[DD-PBE0 on HSE06 geometries] baddeleyite (ZrO2), carbon replacing oxygen next to scandium replacing zirconium, charge 0, spin 1/2, on the O site with 3 Zr at a mean 2.09 Å, about C1 symmetry, nucleus: Zr with 6 O at 2.11 to 2.29 Å and 1 C at 2.22 Å, 2.22 Å from the atom with the most spin (remark: this charge is never the stable one; the isotropic part is numerically unsure by about 3 MHz; the isotropic part lacks core polarization): ⁹¹Zr Fermi contact term A_iso = -22.4 MHz
[PBEsol on HSE06 geometries] h-BN (P63/mmc), B on N's site next to Si on B's site, at the measured lattice, charge 0, spin 1/2, about Cs symmetry, nucleus: Si with 2 N at 1.66 Å and 1 B at 1.76 Å, part of the defect, 1.76 Å from the atom with the most spin: local spin population from Voronoi analysis = 0.108 electrons
[r2SCAN+rVV10] clean (10-10)-oriented AlN surface, reaction PH3(g) → PH2* + H* (dissociative adsorption; PH2 goes to the Al atom and H to the N atom) at two bonded surface atoms (bare Al and bare N), cell area 1.23 nm²: zero-point energy correction to the activation barrier from the adsorbed state = -0.12 eV, change in zero-point energy from the separated reactants to the transition state = -0.02 eV, ZPE correction to the pre-reaction adsorption energy = 0.09 eV, zero-point correction to the reaction energy from the separated reactants to the product = 0.15 eV
[PBEsol on HSE06 geometries] cubic Y2O3 (Ia-3), Ca on Y's site next to N on O's site, charge -1, spin 1/2, on the Y site with 6 O at a mean 2.28 Å, about C1 symmetry, nucleus: O with 3 Y at 2.21 to 2.29 Å and 1 Ca at 2.38 Å, 3.1 Å from the atom with the most spin: isotropic ¹⁷O hyperfine constant A_iso = -1.76 MHz, A_dip(¹⁷O) (A∥ = A_iso + 2A_dip) = -2.92 MHz, ¹⁷O quadrupole coupling constant = -0.98 MHz, local spin population from Voronoi analysis = 0.017 electrons
[r2SCAN] V2N (No. 162), Cr impurity, element-rich limits at μ_i = μ_i(pure element) or where a vacancy formation energy reaches zero, other compounds neglected (remark: this method missed its lab check): equilibrium activation energy Q for diffusion via V vacancies in the V-rich limit, measured from its lowest-energy site = 5.02 eV, equilibrium E_a for V-vacancy-assisted diffusion from the ground-state site, N-rich = 3.38 eV
[PBEsol on HSE06 geometries] alpha-Al2O3 (No. 167), cadmium replacing aluminum, charge 0, spin 1/2, about C1 symmetry, nucleus: O with 3 Al at 1.87 to 2.01 Å and 1 Cd at 2.18 Å, with the most spin: isotropic ¹⁷O hyperfine constant A_iso = -23.5 MHz, A_dip(¹⁷O) (A∥ = A_iso + 2A_dip) = -35.5 MHz, ¹⁷O quadrupole coupling constant = -3.19 MHz, local spin population from Voronoi analysis = 0.220 electrons
[PBE0-D3(BJ)/SMD//B3LYP-D4] the aqueous cleavage of the Si-N bond of Si(OH)3-NHSiH3 (a cluster model of silicon nitride) by water (helped by HF), 3 further explicit waters, etchant at 1 mol/L, associative path (remark: this method missed its lab check; another of the molecules may react from a side branch more easily; ωB97M-V's Si-N barriers are far below those from measured etch rates): Δ‡G at 25 °C (greatest increase from the reactants or any preceding local minimum) = 51.9 kJ mol⁻¹, log10 of the reaction rate per bond in 1/s from the Eyring equation at 25 °C with 1 M etchant = 3.7
[HSE06 on r2SCAN geometries] non-crystalline In-Zn oxide of metal composition In:Zn = 1:2, O atom (bonded to 1 In and 3 Zn; 2.64 Å from the defect) at an O vacancy with two H 4.1 and 4.2 Å away (charge 0; as two H on metals; the missing O was bonded to 4 In; the metals nearest to the vacant site are In at 2.3 Å, In at 2.6 Å, In at 2.6 Å, In at 2.8 Å and Zn at 3.0 Å) (remark: such values missed their lab check; a learned potential made the glass; the sign means little, as η is near 1): C_Q(¹⁷O) = -1.98 MHz
[transition-state theory on HSE06-D3(BJ)//r2SCAN+rVV10 with a ωB97M-V cluster correction] hydroxylated α-cristobalite SiO2(101) (single silanols, 4.9 OH/nm²), reaction O-Ta(NMe2)4* + H2S → O-Ta(NMe2)3(SH)* + HNMe2 (co-reactant's ligand exchange; following O-H* + Ta(NMe2)5 → O-Ta(NMe2)4* + HNMe2; the grafted Ta is bonded to one O of the surface), cell area 1.63 nm² (remark: r2SCAN+rVV10 missed its lab check on barriers; a lower path may exist): log10(k_f/s⁻¹) at 300 °C starting from the adsorbed pre-reaction complex = 9.5, log10(k_f/s⁻¹) at 400 °C starting from the adsorbed pre-reaction complex = 9.7
[PBEsol on HSE06 geometries] β-Si3N4, aluminum replacing silicon next to hafnium replacing silicon, charge 0, spin 1/2, about Cs symmetry, nucleus: Si with 4 N at 1.73 to 1.75 Å, 3.26 Å from the atom with the most spin, mean of 2 alike (remark: the isotropic part lacks core polarization): ²⁹Si a_iso = 4.27 MHz, anisotropic part b of the silicon-29 hyperfine interaction (where A∥ = a + 2b) = -0.34 MHz
[HSE06 on r2SCAN geometries] amorphous Ga-Zn oxide (Ga:Zn = 2:1), Ga atom (bonded to 4 O; to 5 O without the defect; 2.47 Å from the defect) at an O vacancy holding one H (charge +1; as H on metal; the missing O was bonded to 2 Ga and 1 Zn; nearest metals Zn at 1.9 Å, Ga at 2.0 Å, Ga at 2.5 Å, Ga at 3.1 Å and Ga at 3.2 Å) (remark: such values missed their lab check; a learned potential made the glass): C_Q (e²qQ/h) of ⁷¹Ga = 7.0 MHz
[PBEsol on HSE06 geometries] ZrHfO4 (No. 7), lanthanum replacing hafnium next to tungsten replacing hafnium, polar orthorhombic phase, Hf and Zr in alternate (001) planes, charge -1, spin 1, about C1 symmetry, nucleus: Zr with 7 O at 2.03 to 2.26 Å, 3.45 Å from the atom with the most spin: local spin population from Voronoi analysis = 0.010 electrons
[rev-vdW-DF2] RuH* + H* → Ru* + H2* over the Al/Ru-terminated RuAl (110) surface (remark: this method missed its lab check; the path's real top is probably higher; only an estimate, as no saddle converged): E_TS − E_IS, with the reactants adsorbed separately as the initial state = 0.93 eV
[r2SCAN] beta-Ga2O3 (No. 12), calcium replacing gallium next to lithium replacing gallium, defect charge -1, Ga sites with CN = 4 (host Ga–O 1.84–1.87 Å) and CN = 6 (host Ga–O 1.94–2.07 Å) (remark: such values missed their lab check): oxygen 1s initial-state core-level shift (CLS) in binding energy with respect to the pristine crystal, for the one atom with the lower value among 2 inequivalent types 3.4 Å from the center of the defect = -0.77 eV, initial-state ΔE_B(O 1s) w.r.t. perfect crystal (one atom at r = 3.4 Å from defect center, higher-valued of 2 site types at this r) = -0.58 eV, O 1s E_B(defective) − E_B(pristine) in the initial-state picture for an atom 4.0 Å from the defect centre = -0.78 eV, oxygen 1s initial-state core-level shift (CLS) in binding energy with respect to the pristine crystal, for the one atom with the lower value among 2 inequivalent types 4.1 Å from the center of the defect = -0.25 eV, initial-state ΔE_B(O 1s) w.r.t. perfect crystal (one atom at r = 4.1 Å from defect center, higher-valued of 2 site types at this r) = -0.10 eV, O 1s E_B(defective) − E_B(pristine) in the initial-state picture for an atom 4.6 Å from the defect centre = -0.13 eV
[r2SCAN+rVV10] a free-standing (101) film of 4 cation layers cut from polar orthorhombic (Pca21) HfO2, polar axis c, with 3 H2O taken up on each face and 1 × (H⁺ taken off on the positive face and H⁺ added on the negative face) per 36 Å² cell (remark: not checked against measurements; the bare film is only metastable): H2O adsorption energy per cell relative to the bare film (negative = favorable) = -10.424 eV
[LAK on r2SCAN geometries] cubic ZnS:I (F-43m) with I_S on 3.12% of S sites, 8.0×10²⁰ cm⁻³, periodic charge-neutral doping, pristine r2SCAN lattice constants, SOC not included (remark: not checked against measurements): host-core-aligned shift of the valence band maximum (VBM) with doping = -0.025 eV, Bloch character retained by the valence band edge = 98 %, I-projected weight of the valence-band edge = 2.2 %, CBM energy of the doped crystal relative to the pristine CBM, after alignment at the host cores = -0.027 eV, spectral weight retained by the conduction band edge = 94 %, I contribution to the conduction band minimum = 0.6 %
[harmonic transition-state theory on optB88-vdW//rev-vdW-DF2] the reaction Ir(C2H4)2(acac)* → Ir(CH3C(O)CC(CH3)O)(C2H4)2* + H* on Ir(111) precovered with 5.6 NH per nm², 1.61 nm² cell, acac: acetylacetonate (remark: the same calculation in rev-vdW-DF2 missed its lab check on clean surfaces' barriers; the layer has a lower arrangement that the search missed; the layer rearranges into a higher form than its reference, and a lower one may exist; the search may have missed a lower arrangement of the layer; may be too fast, as any rise to the separated fragments isn't counted): base-10 logarithm of the forward reaction rate constant in s⁻¹ at 200 °C = 1.4, base-10 logarithm of the forward reaction rate constant in s⁻¹ at 300 °C = 3.6, base-10 logarithm of the forward reaction rate constant in s⁻¹ at 400 °C = 5.1, log10 γ (reaction probability per gas-phase collision with the surface, no blocking by the layer, 300 °C) = -5.1
[optB86b-vdW on r2SCAN geometries] Al3Ru2 (No. 139), Zr impurity, element-rich limits at μ_i = μ_i(pure element) or where a vacancy formation energy reaches zero, other compounds neglected (remark: the same calculation in r2SCAN missed its lab check; this route is in doubt): Q (V_Ru mechanism, equilibrium, Ru-rich, from the most stable site) = 7.76 eV, Ru-rich equilibrium activation enthalpy of diffusion via V_Al, with its most stable site as the zero of energy = 3.16 eV, Al-rich equilibrium activation enthalpy of diffusion via V_Ru, with its most stable site as the zero of energy = 3.38 eV, Q (V_Al mechanism, equilibrium, Al-rich, from the most stable site) = 4.36 eV
[PBEsol on HSE06 geometries] rock-salt MgO, titanium replacing magnesium next to a missing magnesium atom, charge -1, spin 1/2, about Cs symmetry, nucleus: Ti with 6 O at 1.95 to 2.17 Å, part of the defect and with the most spin (remark: transition-metal guests' couplings missed their lab check; much of the isotropic part may be the PAW potential's error; the orbital term is left out, and may be large): isotropic part of the ⁴⁷Ti hyperfine tensor = 35.1 MHz
[rev-vdW-DF2] COOH adsorbed on Mo(321) precovered with 1.2 C6H6 per nm², 1.67 nm² cell (remark: this method missed its lab check on clean surfaces): formation energy relative to H2O(g), CH4(g) and H2(g) = 0.34 eV
[r2SCAN] non-crystalline In-Zn oxide of metal composition In:Zn = 2:1, O atom (bonded to 4 In; 3.50 Å from the defect) at interstitial H (charge -1; as H on metal; nearest metals In at 1.9 Å, In at 2.0 Å, Zn at 2.5 Å, Zn at 2.8 Å and In at 3.0 Å) (remark: such values missed their lab check; a learned potential made the glass; usually not the lowest form at this charge): C_Q(¹⁷O) = 1.33 MHz, asymmetry parameter η of the electric field gradient tensor = 0.81
[r2SCAN] non-crystalline In-Ga oxide of metal composition In:Ga = 2:1, In atom (bonded to 5 O at 2.07 to 2.19 Å), quenched structure 6, no defects (remark: such values missed their lab check, which had only other elements; a learned potential made the glass): quadrupole coupling constant C_Q of ¹¹⁵In = -203 MHz, asymmetry parameter η of the electric field gradient tensor = 0.58
[G0W0@ωB97X-D3(BJ)//ωB97X-D3(BJ)] gaseous Zn(OH)(Me-amd), name: (N,N'-dimethylacetamidinato)(hydroxo)zinc (remark: not checked against measurements): BE of occupied level 8 (levels counted from the highest, degeneracies grouped) = 14.2 eV, BE of occupied level 9 (levels counted from the highest, degeneracies grouped) = 14.2 eV, BE of occupied level 10 (levels counted from the highest, degeneracies grouped) = 14.5 eV, BE of occupied level 11 (levels counted from the highest, degeneracies grouped) = 14.6 eV, BE of occupied level 12 (levels counted from the highest, degeneracies grouped) = 14.9 eV, BE of occupied level 13 (levels counted from the highest, degeneracies grouped) = 15.8 eV
[B3LYP-D4/C-PCM] second intermediate of Si–O bond scission in Si(OH)3–OSi(OSiH3)3 (SiO2 cluster model) by aqueous HF together with H3O⁺, 3 further explicit waters, etchant at 1 mol/L, its parts already together, associative path; at this point: adduct: silicon–oxygen separation along the bond to the leaving group = 1.885 Å, internuclear separation R(Si–F) of the new bond = 1.692 Å, angle between the newly formed bond and the leaving-group bond = 179 °
[LC-ωPBE-D3(BJ)/SMD//B3LYP-D4] the aqueous cleavage of the Si-N bond of SiF3-NHBH2 (a cluster model of SiBN) by F⁻, 3 further explicit waters, etchant at 1 mol/L, associative path (remark: this method missed its lab check): Gibbs free energy of the reactant complex relative to the separated reactants at 25 °C = 25.7 kJ mol⁻¹, ΔG(INT1, adduct) at 25 °C relative to separated reactants = -23.1 kJ mol⁻¹, free energy of the second transition state (formation of the Si–O bond) relative to the isolated reactants at 25 °C = -1.2 kJ mol⁻¹, second-intermediate free energy referenced to the free reactants (adduct, 25 °C) = -8.8 kJ mol⁻¹, G_rel of TS3 (breaking Si···N bond, 3 H transfers, zero at separated reactants, 25 °C) = 47.6 kJ mol⁻¹, ΔG of the product complex vs. separated reactants (25 °C) = -65.7 kJ mol⁻¹
[rev-vdW-DF2] reaction MoH2Cp2* → MoH2(Cp)* + (Cp)* on Si-terminated Mo5Si3(110) (remark: this method puts whole depositions too far uphill): reaction energy E_rxn, non-interacting separate adsorbates = -1.49 eV
[r2SCAN] amorphous indium gallium zinc oxide (In:Ga:Zn = 2:1:3 in atomic ratio) with interstitial oxygen, charge 0, as a peroxide ion, with O bonded to Zn at 2.01 Å, Ga at 2.13 Å, Zn at 2.39 Å, and O bonded to Zn at 1.98 Å, Zn at 2.09 Å, In at 2.50 Å (remark: a learned potential made the glass): d(O–O) = 1.481 Å, harmonic frequency of the defect's highest localized mode with the host clamped = 858 cm⁻¹, average Bader effective charge of the O in question = -0.69 e
[HISS] As vacancy complexed with F near the interface of coherently strained In0.5Ga0.5As on InP(001), in the In0.5Ga0.5As, 0.8 Å away from interface 1 (remark: one site in one model; a metastable level in HSE06; the same calculation in HSE06 missed its lab check): +2/+1 CTL relative to the In0.5Ga0.5As VBM = 0.79 eV
[rev-vdW-DF2 on r2SCAN+rVV10 geometries] amorphous Ta2O5, reaction Ta-O + H2S → Ta-SH + H-O of one molecule with one Ta-O bond, at one 1.84 Å bond picked for a low transition state, with the attacked Ta bonded to 6 O, and the leaving O to 2 Ta at an angle of 141° to the bond (remark: barely checked against measurements; a learned potential made the glass; other bonds change too; probably about 0.2 eV too low, to judge by coupled cluster on molecules; the search is unsure in glasses with a metal; includes the molecule's move from another atom, where it may react more easily; the attacked bond doesn't fully break; a higher saddle may lie on the way): activation energy relative to the molecule's lowest-energy state next to the bond = 0.76 eV
[DD-r2SCAN] anatase TiO2 (I41/amd), vacancy of Ti, net spin 1 μB at charge -3 and 0 μB at charge -4 (remark: one charge is never the lowest (negative U); the host also self-traps holes; from an extrapolated curve; such barriers missed their lab check, and real ones can be far lower): classical activation energy for hole capture at charge -4, from the CC diagram = 0.00 eV, hole capture barrier from Marcus theory (initial charge state -4) = 0.00 eV
[RPBE on rescaled r2SCAN geometries] Nb3Al (Pm-3n), free-standing 0.98 nm thick (100) film, 7 atomic layers, both faces Al/Nb-terminated, 300 K, current along the more conductive in-plane <100> axis (remark: not checked against measurements; functionals differ widely on its moments): ballistic Landauer conductance per unit width at μ − E_F = -0.2 eV = 6.00 G₀/nm, ballistic Landauer conductance per unit width at μ − E_F = -0.1 eV = 6.03 G₀/nm, ballistic Landauer conductance per unit width at μ − E_F = +0.1 eV = 4.77 G₀/nm, ballistic Landauer conductance per unit width at μ − E_F = +0.2 eV = 4.73 G₀/nm
[PBEsol on HSE06 geometries] diamond cubic Si, zinc on a lattice site next to an interstitial lithium atom, charge 0, spin 1/2, about C1 symmetry, nucleus: Zn with 4 Si at 2.31 to 2.50 Å and 1 Li at 2.38 Å, part of the defect, 2.5 Å from the atom with the most spin (remark: probably depends on the cell's size): quadrupole coupling constant of ⁶⁷Zn = 22.6 MHz, local spin population from Voronoi analysis = 0.058 electrons